Q: What does PBEsol give for wurtzite GaN with Mg on 25% of the cation sites and Sn on 25% of the cation sites (stress-free, one quasi-random Ga24Mg12Sn12N48 cell, lowest unconstrained path found for polarization reversal in 48 formula units) (remark: not checked against measurements)?
A: The switching barrier is 87.5 meV per formula unit.

Task: estimate the HSE06 result for chromium on the titanium site in rutile TiO$_2$ (space group P4$_2$/mnm) (charge +1, spin 1/2, about C1 symmetry, nucleus: O with 1 Cr at 1.91 Å and 2 Ti at 1.96 to 1.99 Å, 1.91 Å from the atom with the most spin).
Answer: principal ¹⁷O hyperfine value (smallest in size) 6.06 MHz, principal ¹⁷O hyperfine value (middle in size) -6.68 MHz, principal ¹⁷O hyperfine value (largest in size) 12.6 MHz and core-polarization part of the isotropic ¹⁷O hyperfine coupling -1.27 MHz

Q: What does r2SCAN+rVV10 give for a free-standing (100) film of 5 cation layers cut from tetragonal (P42/nmc) HfO2 (indexed on a 3.6 × 3.6 × 5.2 Å cell, bare) (remark: not checked against measurements; it may have no barrier to the lower form; only metastable)?
A: The surface energy (mean of both faces) is 2.0 J/m2, the energy relative to the bulk monoclinic (P21/c) phase is 1036.9 meV per cation, the energy above the lowest structure found for this film is 63 meV per cation and the magnitude of the difference between its faces' vacuum levels is 0.00 eV.

Q: What does r2SCAN+rVV10 give for a bilayer of GaSe-type Ga2SSe (Se-Ga-Ga-S from the bottom) on ZrS2 with its upper layer shifted 5/12 of the cell's long diagonal from AbC CaaC stacking (bottom-to-top lettering, capital letters mark anions, one common strained lattice for all layers, AbC AbbA registry at 1/3) (remark: not checked against measurements)?
A: The energy relative to AbC AbbA stacking is 9.35 meV per unit cell, the interlayer spacing between the facing atomic planes is 3.196 Å and the electrostatic potential step (vacuum above minus below) is -128.8 mV.

Task: estimate the r²SCAN result for an O atom (bonded to 3 In and 1 Ga; 3.49 Å from the defect) at interstitial H (charge -1; as H on metal; nearest metals In at 1.8 Å, In at 1.8 Å, Ga at 3.0 Å, Ga at 3.1 Å and In at 3.3 Å) in a-InGaO (In:Ga = 2:1) (remark: such values missed their lab check; a learned potential made the glass; usually not the lowest form at this charge).
Answer: quadrupole coupling C_Q of ¹⁷O 2.37 MHz and field-gradient asymmetry η 0.46

Task: estimate the harmonic transition-state theory on rev-vdW-DF2 result for the reaction Ir(cod)(Cp)* + O* → Ir(cod)* + cyclo[CH(O)CHCHCHCH]* on Ir(211) (cod: 1,5-cyclooctadiene) (remark: this method missed its lab check on barriers; an adsorbate's ring lies on the surface, and has nearly left its metal; the saddle is only one stage's, and another may be higher; the barrier may be far too high, as the path may not begin at the reactant's lowest pose; DFT didn't follow the whole path).
Answer: log10 of the forward rate constant in s⁻¹ (200 °C, per site at unit coverages) -16.5, log10 of the forward rate constant in s⁻¹ (300 °C, per site at unit coverages) -11.5 and log10 of the forward rate constant in s⁻¹ (400 °C, per site at unit coverages) -8.0

Task: estimate the harmonic transition-state theory on optB88-vdW//rev-vdW-DF2 result for the C$_2$H$_5$* → CH$_3$CH* + H* step on the (001) face of Al/Cu-terminated η2-CuAl, indexed with b < c < a (remark: the same calculation in rev-vdW-DF2 missed its lab check on barriers).
Answer: log10 of the forward rate constant in s⁻¹ (200 °C) -4.5, log10 of the forward rate constant in s⁻¹ (300 °C) -1.5, log10 of the forward rate constant in s⁻¹ (400 °C) 0.6 and log10 of the backward rate constant in s⁻¹ (300 °C, per site at unit coverages) 1.8

Task: estimate the r²SCAN result for the complex formed by a vacancy on the gallium sublattice and a hydrogen interstitial in β-Ga$_2$O$_3$ (at the Ga site with 4 O neighbors (average distance 1.84 Å), spin moment 2 μB in the 0 charge state and 1 μB in the -1 charge state, with the 0 charge state in a metastable structure) (remark: one charge is never the lowest (negative U); the spin is unsure; such energies were too low in their lab check).
Answer: vertical emission energy if radiative (electron capture at charge 0) 1.62 eV

Q: What does r2SCAN+rVV10 give for WF$_6$ adsorbed on GaN(0001), F-terminated at θ = 3/4 with respect to top Ga (coverage 0.95 × 10¹⁴ cm⁻², molecular state) (remark: the slab has an unscreened polarization field; a bond of the surface opens)?
A: The deformation energy of the surface is 1.15 eV, the deformation energy of the adsorbate is 2.30 eV, the interaction energy of the deformed adsorbate and surface is -4.80 eV and the nonlocal dispersion term of the adsorption energy is -0.43 eV.

Task: estimate the r²SCAN result for the complex formed by boron on the silicon site and carbon on the silicon site in β-Si$_3$N$_4$ (space group P6$_3$/m) (spin magnetic moments of 2 and 1 μB in charge states +1 and 0, respectively, metastable in charge state 0) (remark: such values missed their lab check).
Answer: effective phonon energy (charge +1, along the +1/0 configuration coordinate) 54 meV, relaxation energy (charge 0, from the geometry of charge +1) 0.92 eV, Huang Rhys factor (charge 0, from the geometry of charge +1) 14, effective phonon energy (charge 0, along the +1/0 configuration coordinate) 59 meV and emission width at 0 K (electron capture at charge +1) 0.63 eV

Q: What does PBEsol give for a 3-atom Pd cluster on bare TaC(100) (lowest form found, unreacted with the surface) (remark: the same calculation in r2SCAN+rVV10 missed its lab check)?
A: The binding energy per atom against isolated adatoms (positive if bound) is 0.40 eV, the energy to detach one atom as an isolated adatom is 0.57 eV, the energy per atom relative to the bulk metal is 0.33 eV and the binding energy per atom against free atoms (positive if bound) is 4.11 eV.

Q: What does r2SCAN with a full core hole give for an O atom (neighbours Ga at 1.91 Å (which has 4 O), Zn at 1.97 Å (4 O), Zn at 2.03 Å (4 O), Zn at 2.03 Å (4 O)) in amorphous Ga-Zn oxide (Ga:Zn = 1:5) (defect-free, quenched sample 1, 1 eV broadening, energy scale calibrated to ZnO's measured peak) (remark: such values missed their lab check; a learned potential made the glass)?
A: The onset of the O K-edge absorption (where the cross-section reaches 0.25 Mb) is 532.65 eV, the centroid of the O K-edge absorption (over 528 to 548 eV) is 538.37 eV, the peak energy of the O K-edge absorption (1st of 3 peaks) is 535.9 eV, the peak energy of the O K-edge absorption (2nd of 3 peaks) is 537.6 eV and the peak energy of the O K-edge absorption (3rd of 3 peaks) is 543.9 eV.

Task: estimate the HSE06 on r2SCAN+rVV10 geometries result for polar orthorhombic (Pca21) ZrO2 with In on 6.25% of the cation sites and compensating vacancies on 1.56% of the O sites ((111) film at -2% biaxial strain, one quasi-random Zr30In2O63 cell, uniform polarization reversal with oxygen crossing the cation planes, through Pbcm).
Answer: theoretical band gap (at the transition state) 4.9 eV

Q: What does BEEF-vdW on rev-vdW-DF2 geometries give for an ordered monolayer of the phosphonic acid C12H27O3P (R-PO(OH)2 → RPO3H* + ½ H2, R = dodecyl) on bare WC(0001), ending in W (3.42 molecules per square nanometre, with 1 in the computational cell) (remark: this kind of calculation missed its lab check; such changes were mostly too negative)?
A: The change in work function on coating is -2.43 eV.

Task: estimate the LAK with a full core hole on r2SCAN geometries result for an O atom (neighbours Zn at 1.87 Å (which has 4 O), In at 2.03 Å (4 O), In at 2.08 Å (5 O)) in low-density amorphous structure of InGaZnO$_4$ at 5.53 grams per cubic centimetre (pristine, quenched model 6, 1 eV broadening, energies calibrated against the measured ZnO peak) (remark: such values missed their lab check; a learned potential made the glass).
Answer: onset of the O K-edge absorption (where the cross-section reaches 0.25 Mb) 531.40 eV, centroid of the O K-edge absorption (over 528 to 548 eV) 538.40 eV, peak energy of the O K-edge absorption (1st of 5 peaks) 533.3 eV, peak energy of the O K-edge absorption (2nd of 5 peaks) 535.1 eV, peak energy of the O K-edge absorption (3rd of 5 peaks) 537.4 eV and peak energy of the O K-edge absorption (4th of 5 peaks) 540.9 eV

Task: estimate the PBEsol ΔSCF on r2SCAN+rVV10 geometries result for a C atom (in C4H10Ga; bonded to 3 H and C; one of 2 alike) of the adsorbed product of the step O-H* + GaEt3 → O-GaEt2* + C2H6 on hydroxyl-terminated α-Al$_2$O$_3$(0001) at a bridging OH coverage of 15.3 nm⁻² (adsorbed at a surface density of 0.73 × 10¹⁴ per cm²) (remark: not checked against measurements; the product may have lower forms).
Answer: core-level C 1s binding-energy shift (relative to C bonded to 3 H and C in gaseous GaEt3) -1.24 eV